Calculated properties

Mg2Zn3STe4 (Cm) was studied in HSE06@PBE, where its calculated minimum direct band gap equals 2.314 eV. Within SCAN, ordered K0.5Na0.5NbO3 (R3) is found to have a calculated minimum direct band gap of 2.901 eV. ordered In0.25Ga0.25Al0.5Sb (Cm) (-0.5% uniaxial deformation along [001]) was studied in HSE06@PBE, where its calculated minimum direct band gap equals 1.095 eV. Within HSE06+D3(BJ), HgSiNP (P3m1) (+1.5% uniaxial deformation along [11-20]) is found to have a calculated minimum direct band gap of 0.890 eV. α-quartz germanium oxide (P3_121) was studied in DFT-PBE, where its calculated minimum direct band gap equals 3.291 eV. In the lab, it shows a band gap of 6.6 eV (hexagonal, quartz type). Cd3SSeTe (P3m1) was studied in PBEsol0, where its calculated minimum direct band gap equals 1.163 eV. Within HSE06@PBE, CaMg2Sb2 (P-3m1) ((0001) in-plane biaxial strain of +1.5%) is found to have a calculated minimum direct band gap of 1.661 eV. Within B3LYP, HgZn2SeTe2 (P3m1) is found to have a calculated minimum direct band gap of 0.824 eV. Within HSE06@PBE, Pb2LaTaO6 (R-3) (in the unit cell of Ba2LaTaO6) is found to have a calculated minimum direct band gap of 4.186 eV. Cs2PbSnBr6 (P4/mmm) ([100] axis strained by +3.6%, remaining dimensions unchanged) was studied in DFT-PBE, where its calculated minimum direct band gap equals 1.074 eV. ordered Zn0.5Cd0.5Rh2O4 (F-43m) was studied in DFT-PBEsol, where its calculated minimum direct band gap equals 0.703 eV. trigonal magnesium arsenide was studied in PBE0, where its calculated minimum direct band gap equals 2.380 eV. Experiment gives Mg3As2 (cubic, Ia-3) a band gap of 2.6 eV. ordered TiSn0.5Si0.5O4 (Pmmm) was studied in vdW-DF-C09, where its calculated minimum direct band gap equals 1.210 eV. Within GW (G0W0 from PBE), lithium calcium germanate (Li2CaGeO4) (I-42m) is found to have a calculated minimum direct band gap of 6.714 eV. Within DFT-PBE, strontium titanium oxide (SrTiO3) (Amm2) ([100] axis strained by +1.6%, remaining dimensions unchanged) is found to have a calculated minimum direct band gap of 2.304 eV. When unstrained SrTiO3 (cubic perovskite, Pm-3m) is measured, the smallest direct gap is 3.75 eV (Γ-Γ). BaPbSn2O6 (P4/mmm) was studied in HSE06@PBE, where its calculated minimum direct band gap equals 3.594 eV. Within DFT-PBEsol, ordered HfSn0.5Si0.5O4 (I-4m2) ((001)-plane biaxial strain: +2%, cell clamped out of plane) is found to have a calculated minimum direct band gap of 3.273 eV. A sheet of W2S3Se was studied in HSE06@PBE, where its calculated minimum direct band gap equals 2.447 eV. ordered Ga0.6Al0.4Sb (R3m) was studied in revPBE+D3(BJ) (remark: doubtful: the cell isn't fully relaxed), where its calculated minimum direct band gap equals 0.534 eV. In experiments on Ga0.6Al0.4Sb (alloy, F-43m), the band gap is 1.16 eV (300 K, cast ingot, p-type 8.6e17 to 2.8e18 cm-3, optical). Ba2LaNbO6 (Fm-3m) was studied in PBE0@PBE, where its calculated minimum direct band gap equals 5.580 eV. Within HSE06+D3(BJ), ordered CdTe0.75Se0.25 (P-43m) is found to have a calculated minimum direct band gap of 1.550 eV. HfSSe (P2/m) ((100) in-plane biaxial strain of +2.25%) was studied in PBE+D3(BJ), where its calculated minimum direct band gap equals 0.696 eV. Within GW (G0W0 from PBE), 6H-SiC (P63mc) is found to have a calculated minimum direct band gap of 4.065 eV. In the lab, SiC (cubic, F-43m) shows a smallest direct gap of 6.0 eV (300 K). Within DFT-PBE, β-cuprous chloride is found to have a calculated minimum direct band gap of 0.560 eV. When CuCl (F-43m) is measured, the band gap is 3.35 eV (bulk). Within PBEsol0, AgCu3O2 (Cmce) ([100] axis strained by +2%, remaining dimensions unchanged) is found to have a calculated minimum direct band gap of 2.591 eV. Within hybrid DFT (HSE06), ordered PbTi0.5Zr0.5O3 (P4/mmm) (in the unit cell of Pb2HfZrO6) is found to have a calculated minimum direct band gap of 3.358 eV. ordered Ba0.5Sr0.5Hf0.5Ti0.5O3 (F-43m) was studied in GW (G0W0 from PBE), where its calculated minimum direct band gap equals 4.039 eV. Within PBEsol+D3, InGaS2 (P-6m2) (at 0.5 GPa) is found to have a calculated minimum direct band gap of 1.035 eV. WMoSe2Te2 (P-6m2) (+1% biaxial strain in the (0001) plane, other dimensions held) was studied in r2SCAN+D3(BJ), where its calculated minimum direct band gap equals 0.283 eV. YIn2N3 (P-3m1) was studied in DFT (LDA), where its calculated minimum direct band gap equals 1.159 eV. A 2D sheet of ordered HgCl0.5Br1.5 was studied in hybrid DFT (HSE06), where its calculated minimum direct band gap equals 4.003 eV. Within HSE06@PBE, GeBi4Te7 (P-3m1) ((0001) in-plane biaxial strain of +0.5%) is found to have a calculated minimum direct band gap of 0.608 eV. Experimentally, unstrained GeBi4Te7 (P-3m1) has a band gap of 0.22 eV (0 K).